First-principles data

PBEsol+DMFT gives MnCo2Sn3 [Cmmm] (+2% biaxial strain in the (100) plane) a max. long-lived d moment (PM state) of 3.033 Bohr magnetons and a maximum instantaneous local moment of a d shell of 3.274 Bohr magnetons.
PBEsol+DMFT predicts that TaMn4Os [F-43m] has a max. long-lived d moment (PM state) of 0.458 Bohr magnetons, a maximum instantaneous local moment of a d shell of 2.057 Bohr magnetons and a quasi-particle mass in units of the bare band mass of 1.426.
PBEsol+DMFT gives MoS2 [R-3m] a max. long-lived d moment (PM state) of 0.101 Bohr magnetons, a maximum instantaneous local moment of a d shell of 1.765 Bohr magnetons and a quasi-particle mass in units of the bare band mass of 1.088.
PBEsol+DMFT gives MnAl (manganese aluminum) [Pm-3m] (biaxially strained by -1.6% in the (110) plane) a max. long-lived d moment (PM state) of 2.360 Bohr magnetons and a maximum instantaneous local moment of a d shell of 2.828 Bohr magnetons.
PBEsol+DMFT predicts that AlCoIrTi [F-43m] (at p = 12 GPa) has a max. long-lived d moment (PM state) of 0.622 Bohr magnetons, a maximum instantaneous local moment of a d shell of 1.544 Bohr magnetons and a quasi-particle mass in units of the bare band mass of 1.995.
PBEsol+DMFT predicts that MnTiF6 (manganese hexafluorotitanate) [P-1] has a max. long-lived d moment (PM state) of 4.893 Bohr magnetons and a maximum instantaneous local moment of a d shell of 4.904 Bohr magnetons.
PBEsol+DMFT gives RuP [Cmcm] a max. long-lived d moment (PM state) of 0.096 Bohr magnetons, a maximum instantaneous local moment of a d shell of 1.460 Bohr magnetons and a quasi-particle mass in units of the bare band mass of 1.111.
PBEsol+DMFT predicts that RuCrTa2N2 [P4mm] has a max. long-lived d moment (PM state) of 1.071 Bohr magnetons, a maximum instantaneous local moment of a d shell of 2.198 Bohr magnetons and a quasi-particle mass in units of the bare band mass of 1.752.
PBEsol+DMFT predicts that Ti2C [P42/mnm] has a max. long-lived d moment (PM state) of 0.078 Bohr magnetons, a maximum instantaneous local moment of a d shell of 1.575 Bohr magnetons and a quasi-particle mass in units of the bare band mass of 1.147.
PBEsol+DMFT predicts that Nb3Ta4 [P6/mmm] (biaxially strained by -2.4% in the (0001) plane) has a max. long-lived d moment (PM state) of 0.065 Bohr magnetons, a maximum instantaneous local moment of a d shell of 1.714 Bohr magnetons and a quasi-particle mass in units of the bare band mass of 1.029.
PBEsol+DMFT gives ZnNbTa [P4/nmm] a max. long-lived d moment (PM state) of 0.048 Bohr magnetons, a maximum instantaneous local moment of a d shell of 1.721 Bohr magnetons and a quasi-particle mass in units of the bare band mass of 1.031.
PBEsol+DMFT gives SrPdPt2O6 [Cmmm] (+1.5% biaxial strain in the (100) plane) a max. long-lived d moment (PM state) of 0.014 Bohr magnetons and a maximum instantaneous local moment of a d shell of 0.849 Bohr magnetons.
PBEsol+DMFT predicts that Ir3Ti [P6_3/mmc] has a max. long-lived d moment (PM state) of 0.099 Bohr magnetons, a maximum instantaneous local moment of a d shell of 1.571 Bohr magnetons and a quasi-particle mass in units of the bare band mass of 1.036.
PBEsol+DMFT gives ordered CsNi2Se1.5S0.5 [Amm2] a max. long-lived d moment (PM state) of 0.275 Bohr magnetons, a maximum instantaneous local moment of a d shell of 1.058 Bohr magnetons and a quasi-particle mass in units of the bare band mass of 1.703.
PBEsol+DMFT gives NiRh2Al [P4/mmm] a max. long-lived d moment (PM state) of 0.258 Bohr magnetons, a maximum instantaneous local moment of a d shell of 1.178 Bohr magnetons and a quasi-particle mass in units of the bare band mass of 1.465.
PBEsol+DMFT gives SnMoZr6 [Pm-3] a max. long-lived d moment (PM state) of 0.303 Bohr magnetons, a maximum instantaneous local moment of a d shell of 1.884 Bohr magnetons and a quasi-particle mass in units of the bare band mass of 1.040.
PBEsol+DMFT predicts that LiInRuH6 [P312] has a max. long-lived d moment (PM state) of 0.055 Bohr magnetons and a maximum instantaneous local moment of a d shell of 1.297 Bohr magnetons.
PBEsol+DMFT gives CdFeCs2C6N6 [Fm-3m] a max. long-lived d moment (PM state) of 0.013 Bohr magnetons and a maximum instantaneous local moment of a d shell of 1.407 Bohr magnetons.
PBEsol+DMFT gives Ru2Mo3Cr [R-3m] a max. long-lived d moment (PM state) of 0.221 Bohr magnetons, a maximum instantaneous local moment of a d shell of 1.941 Bohr magnetons and a quasi-particle mass in units of the bare band mass of 1.209.
PBEsol+DMFT predicts that ZnCdMnO3 [P-3m1] (remark: not the ground state) has a max. long-lived d moment (PM state) of 4.847 Bohr magnetons and a maximum instantaneous local moment of a d shell of 4.862 Bohr magnetons.
PBEsol+DMFT predicts that TaVSi2As2 [P4mm] has a max. long-lived d moment (PM state) of 0.083 Bohr magnetons, a maximum instantaneous local moment of a d shell of 1.800 Bohr magnetons and a quasi-particle mass in units of the bare band mass of 1.108.
PBEsol+DMFT predicts that Nb2VTiN2 [Imm2] has a max. long-lived d moment (PM state) of 0.368 Bohr magnetons, a maximum instantaneous local moment of a d shell of 1.896 Bohr magnetons and a quasi-particle mass in units of the bare band mass of 1.257.
PBEsol+DMFT predicts that AgPdSc2 [Fm-3m] has a max. long-lived d moment (PM state) of 0.000 Bohr magnetons, a maximum instantaneous local moment of a d shell of 0.741 Bohr magnetons and a quasi-particle mass in units of the bare band mass of 1.004.
PBEsol+DMFT predicts that ordered Ta0.5Nb0.5W0.5Mo0.5 [F-43m] has a max. long-lived d moment (PM state) of 0.085 Bohr magnetons, a maximum instantaneous local moment of a d shell of 1.740 Bohr magnetons and a quasi-particle mass in units of the bare band mass of 1.046.